DFT results

Within r2SCAN+rVV10 with HSE06 band edges, Se-site S (SSe) in 2H-MoSe2 in P63/mmc (under the most favourable growth conditions for the dopant, Δμ_S = -0.36 eV and Δμ_Se = 0 eV relative to the elemental phases) (remark: not checked against measurements) is found to have a formation energy with Fermi level at valence band top (charge 0) of 0.01 eV and a formation energy with Fermi level in mid gap of 0.01 eV.
the gas-phase reaction Ga(SMe)3 → Ga(SMe)2 + SMe was studied in a collision-limit estimate on r2SCAN-D4//PBE0-D3(BJ) (remark: not checked against measurements), where its log10 of an upper bound on the high-pressure rate constant in s⁻¹ (200 °C) equals -15.0, its log10 of an upper bound on the high-pressure rate constant in s⁻¹ (300 °C) equals -9.0 and its log10 of an upper bound on the high-pressure rate constant in s⁻¹ (400 °C) equals -4.7.
Within HSE06 hybrid DFT, V-doped polar orthorhombic (Pca2_1) HfO2 with V on 12.5% of the cation sites and compensating vacancies on 3.12% of the cation sites (fully relaxed Hf27V4O64 supercell, one special quasi-random structure) (remark: not checked against measurements) is found to have a mean optical permittivity of 4.54.
Cd on a lattice site (CdSi) in diamond cubic Si in Fd-3m (lowest-energy configuration for each charge state) was studied in HSE06 hybrid DFT, where its isotropic principal value of the elastic dipole (positive if it expands the crystal) (charge -2, Fermi level at the valence band top) equals 6.0 eV.
Within PBE0-D3(BJ)//ωB97X-D3(BJ), the gas-phase dissociative electron attachment e⁻ + Nb(vinyl)F4 → Nb(vinyl)F3 + F⁻ (remark: not checked against measurements) is found to have a thermochemical threshold energy at 0 K of 1.95 eV.
Within LAK + Boltzmann transport, fcc Cu(110) with an ordered (1×1) O monolayer (primitive 2D unit cell of the surface) (remark: the same calculation in r2SCAN missed its lab check; the layer's order was imposed; the layer has no moiré or disorder to scatter from) is found to have a diffuseness 1 - p of electron scattering (share of drift momentum lost, 0 if specular) of 0.262, an added resistivity times thickness per surface of a thick film (averaged over current directions) of 3.46 μΩ cm nm, an added resistivity times thickness per surface of a thick film (current along [1-10]) of 3.58 μΩ cm nm and an added resistivity times thickness per surface of a thick film (current along [001]) of 3.33 μΩ cm nm.
the gas-phase dissociative ionization e⁻ + SeHI → SeI + H⁺ + 2 e⁻ was studied in PBE0-D3(BJ)//ωB97X-D3(BJ) (remark: not checked against measurements), where its thermochemical threshold energy at 0 K equals 16.48 eV.
Within PBEsol ΔSCF on HSE06 geometries, an O atom (bonded to 2 Si at 1.63 to 1.64 Å with an angle of 121°; 2.8 Å from the defect's centre; 2.1 Å into the amorphous SiO2 from the interface) at an O vacancy (charge 0; 2.5 Å into the amorphous SiO2 from the interface) in a stack of SiO2 on Si(110) (remark: atoms' shifts narrowly missed their lab check; one small model of the interface) is found to have a core-level O 1s binding-energy shift (relative to the mean line inside the amorphous SiO2 without the defect) of -0.77 eV, an initial-state part of the O 1s shift (relative to the mean line inside the amorphous SiO2 without the defect) of -0.13 eV and a final-state (screening) part of the O 1s shift (relative to the mean line inside the amorphous SiO2 without the defect) of -0.64 eV.